PtPd2Bi3(11-20) slab (R-3c), 11.2 Å slab; DFT-PBEsol; specific surface energy: 0.8 J/m²